Computed values

| formula | space group | system | theory | remark | result |
|---|---|---|---|---|---|
| hexagonal cadmium(II) sulfide | - | substitutional scandium on the cadmium site (Sc$_\text{Cd}$) | r2SCAN+rVV10 with HSE06 band edges + a hydrogenic model with r2SCAN's band mass | less sure for a partly filled d or f shell; this method missed its lab check | transition level above valence band (+1/0) 2.20 eV; transition level below conduction band (+1/0) 0.03 eV |
| silicon carbodiimide nitride | No. 41 | substitutional magnesium on the carbon site (Mg$_\text{C}$) | G₀W₀@r2SCAN + r2SCAN relaxation energies | the host's gap may be too narrow; not converged with the cell's size; not checked against measurements | transition level above valence band (+2/+1) 2.84 eV; transition level above valence band (-1/-2) 3.87 eV |
| rhombohedral YOF | R-3m | Ag on Y's site | r2SCAN with HSE06 band edges | less sure for a partly filled d or f shell; a lower state may be missing; an unsure finite-size correction; the carriers may be the host's own; a charge may not be stable; the host's gap may be too narrow | transition level above valence band (-2/-4) 6.33 eV; transition level below conduction band (-2/-4) 0.31 eV |
| cadmoselite (cadmium selenide) | - | substitutional bismuth on the selenium site (Bi$_\text{Se}$) | G₀W₀@r2SCAN + r2SCAN+rVV10 relaxation energies | spin-orbit coupling matters here, and is left out; not converged with the cell's size; not checked against measurements | transition level above valence band (0/-1) 1.23 eV |
| tetragonal SrTiO3 | I4/mcm | vacancy of Ti, net spin 1 μB at charge -1 and 0 μB at charge -2, in a metastable form at charge -2 | r2SCAN | one charge is never the lowest (negative U); depends on the cell's size; may include a distortion of the host itself; this method missed its lab check | transition level above valence band (-1/-2) 1.05 eV; transition level below conduction band (-1/-2) 1.25 eV |
| monoclinic ZrO2 | P21/c | Ba on Zr's site, net spin 0 μB at charge 0 and 1 μB at charge -1 | HSE06 | one charge is never the lowest (negative U) | transition level above valence band (0/-1) 1.76 eV; transition level below conduction band (0/-1) 3.53 eV |
| wurtzite gallium(III) nitride | - | cadmium-cadmium pair (Cd$_\text{Ga}$–Cd$_\text{Ga}$), most favourable atomic arrangement for each defect charge | r2SCAN | not checked against measurements | transition level above valence band (0/-1) 0.33 eV; pressure coefficient of the transition level's height above the valence band (0/-1) 2 meV/GPa; pressure coefficient of the transition level's depth below the conduction band (0/-1) 33 meV/GPa |
| rock-salt lead(II) selenide | No. 225 | substitutional arsenic on the lead site (As$_\text{Pb}$) | r2SCAN+rVV10 with HSE06 band edges + a hydrogenic model with r2SCAN's band mass | spin-orbit coupling matters here, and is left out; this method missed its lab check | transition level above valence band (+1/0) 0.72 eV; transition level below conduction band (+1/0) 0.00 eV |
| 4H-SiC | P63mc | Nb on Si's site, in its lowest form at each charge | r2SCAN | not checked against measurements | transition level above valence band (0/-1) 2.39 eV; pressure coefficient of the transition level's height above the valence band (0/-1) 7 meV/GPa; pressure coefficient of the transition level's depth below the conduction band (0/-1) -5 meV/GPa |
| cubic yttrium(III) oxide | No. 206 | substitutional chlorine on the oxygen site (Cl$_\text{O}$), total magnetization (μB): 1 for q = 0, 2 for q = -1 | DD-r2SCAN | - | transition level above valence band (0/-1) 5.89 eV; transition level below conduction band (0/-1) 0.93 eV |
| HfZrO4 | Pc | Sc on Hf's site next to Sr on Hf's site, an ordered alloy, in its lowest form at each charge | HSE06 | the pair may not be bound; not checked against measurements | transition level above valence band (-1/-3) 1.62 eV; pressure coefficient of the transition level's height above the valence band (-1/-3) 7 meV/GPa; pressure coefficient of the transition level's depth below the conduction band (-1/-3) 3 meV/GPa |
| orthorhombic antimony(III) selenide | - | interstitial platinum atom (Pt$_\text{i}$) | HSE06 | a lower state may be missing; spin-orbit coupling matters here, and is left out; less sure for a partly filled d or f shell; this method missed its lab check | transition level above valence band (+4/0) 0.57 eV; transition level below conduction band (+4/0) 0.88 eV; transition level above valence band (0/-2) 1.02 eV; transition level below conduction band (0/-2) 0.42 eV |
| zinc-blende GaP | F-43m | Br on P's site | HSE06 | - | transition level above valence band (+2/+1) 1.64 eV; transition level below conduction band (+2/+1) 0.62 eV; transition level above valence band (+1/0) 1.96 eV; transition level below conduction band (+1/0) 0.30 eV |
| Lu on Mo's site in free-standing monolayer 2H-MoS2 | - | - | HSE06 | such values missed their lab check | transition level above valence band (+1/0) -0.03 eV; transition level below conduction band (+1/0) 2.25 eV; transition level relative to the vacuum level (+1/0) -6.40 eV; transition level above valence band (0/-1) 1.02 eV; transition level below conduction band (0/-1) 1.20 eV; transition level relative to the vacuum level (0/-1) -5.35 eV |
| CuAu-I Ga$_{0.5}$Al$_{0.5}$As | - | substitutional nickel on the aluminum site (Ni$_\text{Al}$), ordered alloy | HSE06 | less sure for a partly filled d or f shell; a charge may not be stable; this method missed its lab check | transition level above valence band (-1/-2) 1.58 eV; transition level below conduction band (-1/-2) 0.27 eV |
| ordered Mg$_{0.25}$Zn$_{0.75}$Se | No. 215 | substitutional gold on the magnesium site (Au$_\text{Mg}$), ordered alloy | DD-RSH-CAM | spin-orbit coupling matters here, and is left out; less sure for a partly filled d or f shell; this method missed its lab check | transition level above valence band (+1/0) 0.63 eV; transition level below conduction band (+1/0) 2.74 eV; transition level above valence band (0/-1) 1.17 eV; transition level below conduction band (0/-1) 2.20 eV |